{"formula": "amorphous In-Zn mixed oxide with a molar In-to-Zn ratio of 1:1", "case": "Zn atom (bonded to 4 O at 1.94 to 2.03 Å), pristine, quenched model 6", "xc": "r2SCAN", "remark": "such values missed their lab check; a learned potential made the glass", "⁶⁷Zn quadrupole coupling constant (C_Q) [MHz]": 13.4, "electric field gradient asymmetry parameter": 0.24}
{"formula": "amorphous Ga-Zn oxide (Ga:Zn = 1:2)", "case": "Zn atom (with a share of the trapped electrons; neighbours O at 1.98, 2.10 and 2.16 Å; nearest metal Zn at 2.37 Å; 3.68 Å from the defect) at interstitial H (charge -1; as a hydroxyl; nearest metals Ga at 2.3 Å, Zn at 2.4 Å, Ga at 2.6 Å, Ga at 2.7 Å and Zn at 2.8 Å)", "xc": "r2SCAN", "remark": "such values missed their lab check; a learned potential made the glass; it may ionize in a larger cell; metals trap two of the electrons, and in HSE06 such forms are almost never as stable as charge +1", "⁶⁷Zn quadrupole coupling constant (C_Q) [MHz]": -20.9, "electric field gradient asymmetry parameter": 0.63}
{"formula": "amorphous In-Zn mixed oxide with a molar In-to-Zn ratio of 1:3", "case": "Zn atom (neighbours O at 1.95, 1.98 and 2.02 Å; H at 1.76 Å; nearest metal Zn at 2.90 Å; 1.76 Å from the defect) at an O vacancy holding two H (charge +2; as one H on metal and a hydroxyl; the missing O was bonded to 4 Zn; nearest metals Zn at 1.9 Å, Zn at 1.9 Å, Zn at 2.1 Å, Zn at 3.2 Å and Zn at 3.4 Å)", "xc": "LAK on r2SCAN geometries", "remark": "such values missed their lab check; a learned potential made the glass", "⁶⁷Zn quadrupole coupling constant (C_Q) [MHz]": 12.2, "electric field gradient asymmetry parameter": 0.68}
{"formula": "amorphous Ga-Zn mixed oxide with a molar Ga-to-Zn ratio of 1:1", "case": "Zn atom (bonded to 4 O; 2.51 Å from the defect) at interstitial H (charge -1; as a hydroxyl; nearest metals Zn at 2.4 Å, Zn at 2.5 Å, Ga at 2.6 Å, Zn at 2.7 Å and Ga at 2.9 Å)", "xc": "r2SCAN", "remark": "such values missed their lab check; a learned potential made the glass; metals trap two of the electrons", "⁶⁷Zn quadrupole coupling constant (C_Q) [MHz]": 24.3, "electric field gradient asymmetry parameter": 0.29}
{"formula": "amorphous In-Zn oxide (In:Zn = 1:2)", "case": "Zn atom (bonded to 4 O; 3.56 Å from the defect) at an O vacancy (charge 0; the missing O was bonded to 3 In and 2 Zn; nearest metals Zn at 1.6 Å, In at 1.9 Å, In at 2.4 Å, Zn at 2.4 Å and In at 2.7 Å)", "xc": "r2SCAN", "remark": "such values missed their lab check; a learned potential made the glass; includes a lasting rearrangement of the glass", "⁶⁷Zn quadrupole coupling constant (C_Q) [MHz]": -8.9, "electric field gradient asymmetry parameter": 0.89}
{"formula": "amorphous Ga-Zn mixed oxide with a molar Ga-to-Zn ratio of 1:5", "case": "Zn atom (bonded to 4 O at 1.87 to 2.12 Å), pristine, quenched model 7", "xc": "r2SCAN", "remark": "such values missed their lab check; a learned potential made the glass", "⁶⁷Zn quadrupole coupling constant (C_Q) [MHz]": 25.2, "electric field gradient asymmetry parameter": 0.89}
{"formula": "amorphous In-Zn mixed oxide with a molar In-to-Zn ratio of 1:5", "case": "Zn atom (bonded to 4 O; 3.26 Å from the defect) at interstitial H (charge -1; as H on metal; nearest metals Zn at 1.6 Å, In at 1.9 Å, Zn at 2.2 Å, Zn at 3.1 Å and In at 3.2 Å)", "xc": "LAK on r2SCAN geometries", "remark": "such values missed their lab check; a learned potential made the glass; usually not the lowest form at this charge; includes a lasting rearrangement of the glass", "⁶⁷Zn quadrupole coupling constant (C_Q) [MHz]": -20.1}
{"formula": "a-InGaZnO (In:Ga:Zn = 4:1:1)", "case": "Zn atom (neighbours O at 1.89, 1.99 and 2.05 Å; H at 1.64 Å; nearest metal In at 3.00 Å; 1.64 Å from the defect) at an O vacancy holding two H (charge 0; as two H on metals; the missing O was bonded to 3 In and 1 Zn; nearest metals In at 2.2 Å, Zn at 2.2 Å, In at 2.3 Å, In at 2.5 Å and Ga at 3.2 Å)", "xc": "HSE06 on r2SCAN geometries", "remark": "such values missed their lab check; a learned potential made the glass", "⁶⁷Zn quadrupole coupling constant (C_Q) [MHz]": 20.7, "electric field gradient asymmetry parameter": 0.74}
{"formula": "a-InGaZnO (In:Ga:Zn = 1:2:1)", "case": "Zn atom (bonded to 4 O; 2.51 Å from the defect) at interstitial H (charge +1; as a hydroxyl; nearest metals Ga at 2.5 Å, Zn at 2.5 Å, Zn at 2.6 Å, In at 2.8 Å and Ga at 3.0 Å)", "xc": "HSE06 on r2SCAN geometries", "remark": "such values missed their lab check; a learned potential made the glass", "⁶⁷Zn quadrupole coupling constant (C_Q) [MHz]": 21.8}
{"formula": "amorphous In-Ga-Zn oxide (In:Ga:Zn = 1:3:6)", "case": "Zn atom (bonded to 4 O; to 5 O without the defect; 3.80 Å from the defect) at an O vacancy with one H 2.4 Å away (charge -1; as H on metal; the missing O was bonded to 2 In, 1 Ga and 1 Zn; the metals nearest to the vacant site are In at 1.7 Å, Ga at 1.9 Å, Zn at 2.3 Å, In at 2.6 Å and Zn at 3.4 Å)", "xc": "HSE06 on r2SCAN geometries", "remark": "such values missed their lab check; a learned potential made the glass; it may ionize in a larger cell; metals trap two of the electrons, and in HSE06 such forms are almost never as stable as charge +1", "⁶⁷Zn quadrupole coupling constant (C_Q) [MHz]": 18.8}
{"formula": "amorphous Ga-Zn mixed oxide with a molar Ga-to-Zn ratio of 2:1", "case": "Zn atom (bonded to 4 O; 3.45 Å from the defect) at interstitial H (charge +1; as a hydroxyl; nearest metals Ga at 2.3 Å, Zn at 2.5 Å, Zn at 2.5 Å, Ga at 2.9 Å and Ga at 3.1 Å)", "xc": "HSE06 on r2SCAN geometries", "remark": "such values missed their lab check; a learned potential made the glass", "⁶⁷Zn quadrupole coupling constant (C_Q) [MHz]": 5.7}
{"formula": "a-InGaZnO (In:Ga:Zn = 1:3:2)", "case": "Zn atom (bonded to 4 O; to 5 O without the defect; 3.80 Å from the defect) at an O vacancy (charge 0; the missing O was bonded to 1 Ga and 3 Zn; nearest metals Zn at 1.2 Å, Ga at 1.4 Å, Zn at 3.0 Å, Zn at 3.2 Å and Ga at 3.2 Å)", "xc": "LAK on r2SCAN geometries", "remark": "such values missed their lab check; a learned potential made the glass; includes a lasting rearrangement of the glass", "⁶⁷Zn quadrupole coupling constant (C_Q) [MHz]": 29.2}
{"formula": "amorphous In-Ga-Zn oxide (In:Ga:Zn = 2:1:3)", "case": "Zn atom (bonded to 4 O; 3.36 Å from the defect) at interstitial H (charge -1; as a hydroxyl; nearest metals Zn at 2.3 Å, Zn at 2.4 Å, Ga at 2.7 Å, Zn at 2.9 Å and Ga at 3.0 Å)", "xc": "r2SCAN", "remark": "such values missed their lab check; a learned potential made the glass; it may ionize in a larger cell; metals trap two of the electrons, and in HSE06 such forms are almost never as stable as charge +1", "⁶⁷Zn quadrupole coupling constant (C_Q) [MHz]": 13.6, "electric field gradient asymmetry parameter": 0.60}
{"formula": "a-InGaZnO (In:Ga:Zn = 5:1:6)", "case": "Zn atom (bonded to 4 O; 3.96 Å from the defect) at an O vacancy holding one H (charge +1; as H on metal; the missing O was bonded to 2 In and 2 Zn; nearest metals In at 1.8 Å, In at 2.1 Å, Zn at 2.4 Å, Zn at 2.7 Å and Zn at 2.9 Å)", "xc": "HSE06 on r2SCAN geometries", "remark": "such values missed their lab check; a learned potential made the glass; includes a lasting rearrangement of the glass", "⁶⁷Zn quadrupole coupling constant (C_Q) [MHz]": -9.2}
{"formula": "amorphous Ga-Zn mixed oxide with a molar Ga-to-Zn ratio of 5:1", "case": "Zn atom (bonded to 4 O; 3.50 Å from the defect) at interstitial H (charge -1; as a hydroxyl; nearest metals Ga at 2.3 Å, Ga at 2.3 Å, Zn at 3.0 Å, Ga at 3.0 Å and Ga at 3.1 Å)", "xc": "r2SCAN", "remark": "such values missed their lab check; a learned potential made the glass; the structure isn't a minimum in HSE06; metals trap two of the electrons", "⁶⁷Zn quadrupole coupling constant (C_Q) [MHz]": 39.4, "electric field gradient asymmetry parameter": 0.42}
{"formula": "amorphous In-Zn mixed oxide with a molar In-to-Zn ratio of 2:1", "case": "Zn atom (with a share of the trapped electrons; neighbours O at 1.98, 1.98 and 2.18 Å; nearest metal In at 2.58 Å; 1.77 Å from the defect) at an O vacancy (charge 0; the missing O was bonded to 3 In and 1 Zn; nearest metals Zn at 1.8 Å, In at 1.8 Å, In at 2.5 Å, In at 2.7 Å and Zn at 3.8 Å)", "xc": "LAK on r2SCAN geometries", "remark": "such values missed their lab check; a learned potential made the glass; the sign means little, as η is near 1", "⁶⁷Zn quadrupole coupling constant (C_Q) [MHz]": -18.6, "electric field gradient asymmetry parameter": 0.97}